First-principles data

With CCSD(T)//PBE0-D3(BJ), we obtain for the gas-phase reaction B(OtBu)3 → B(OtBu)2 + OtBu (remark: not checked against measurements) a bond dissociation enthalpy at 298 K of 561.3 kJ/mol.
Calculations on an In atom (bonded to 5 O at 2.08 to 2.33 Å) in amorphous indium zinc oxide with an atomic In:Zn ratio of 1:3 (defect-free, melt-quenched sample 3) with LAK on r2SCAN geometries (remark: such values missed their lab check, which had only other elements; a learned potential made the glass) yield a quadrupole coupling C_Q of ¹¹⁵In of -271 MHz.
With LAK on r2SCAN geometries, we obtain for an O atom (neighbours Zn at 1.99 Å (which has 4 O), Zn at 2.01 Å (4 O), Zn at 2.02 Å (3 O), In at 2.16 Å (6 O); 2.89 Å from the defect) at an O vacancy (charge +1; the missing O was bonded to 1 In and 2 Zn; nearest metals Zn at 1.7 Å, Zn at 1.9 Å, In at 2.4 Å, In at 3.4 Å and Zn at 3.6 Å) in amorphous indium zinc oxide with an atomic In:Zn ratio of 1:1 (remark: a learned potential made the glass; it may ionize in a larger cell; this form is never the stable one in HSE06) a net s spin on the atom (in its PAW sphere) of 0.004 electrons and a net p spin on the atom (in its PAW sphere) of 0.034 electrons.
With rev-vdW-DF2//r2SCAN+rVV10, we obtain for the etch step (*O)3SiF + CH2F2(g) → (*O)2SiF2 + *OCH2F (CH2F2 breaking the Si-O back bond) on noncrystalline SiO2 surface with 4.1 OH per 100 Å² (Si site with initial bond lengths Si-F 1.58 Å and Si-O 1.60, 1.61, 1.63 Å, breaking the 1.63 Å bond, 1.45 nm² cell) (remark: r2SCAN+rVV10 missed its lab check on barriers; a lower path may exist; one patch of a glass that a learned potential made; one site of one small amorphous model; the reference surface relaxed to a lower form; the surface is metastable, as it has a lower form) an activation barrier (from the adsorbed state) of 2.39 eV, a transition-state energy (relative to the separated reactants) of 2.03 eV, a reverse barrier of 3.32 eV and an overall barrier (largest rise from any state to a later one) of 2.39 eV.
With optB88-vdW//rev-vdW-DF2, we obtain for the reaction HN(CH3)2* → N(CH3)2* + H* on Si-terminated ZrSi2(021) (axes c < a < b) (remark: not checked against measurements) a reaction energy (each species adsorbed separately) of -0.95 eV.
Calculations on a free-standing (-111) slab of monoclinic (P21/c) HfO2 with 6 cation layers (bare, doped with 1 Al for Hf and 1 interstitial H per 44 Å² cell, dopants in the outermost cation layer) with one-shot HSE06 on r2SCAN+rVV10 orbitals and geometries (remark: the same calculation in r2SCAN+rVV10 missed its lab check) yield a segregation energy from the film's middle (negative if favorable) of -1.355 eV per Al.
With ωB97M-V/SMD//B3LYP-D4, we obtain for the splitting of the Si–F bond in Si(SiH3)3–F (a cluster mimicking Si after halogen-based etching) on reaction with H3PO4 under aqueous conditions (associative pathway, 3 additional explicit waters, etchant concentration 1 mol/L) (remark: this method missed its lab check) a gas-phase electronic part of the Gibbs energy barrier at 25 °C of -67.1 kJ/mol, a continuum solvation part of the Gibbs energy barrier at 25 °C of 64.0 kJ/mol, a zero-point part of the Gibbs energy barrier at 25 °C of 4.8 kJ/mol, a thermal enthalpy part of the Gibbs energy barrier at 25 °C of -2.4 kJ/mol and an entropic (-TΔS) part of the Gibbs energy barrier at 25 °C of 62.0 kJ/mol.
Calculations on an isolated system of one neutral argon atom and one neutral technetium atom (lowest state found, referenced to the free atoms) with scalar-relativistic MP2 (remark: not checked against measurements) yield an interaction energy (0.7 Å apart) of 496.1 eV, an interaction energy (0.8 Å apart) of 306.7 eV, an interaction energy (0.9 Å apart) of 187.7 eV, an interaction energy (1 Å apart) of 118.4 eV, an interaction energy (1.1 Å apart) of 76.72 eV and an interaction energy (1.2 Å apart) of 51.13 eV.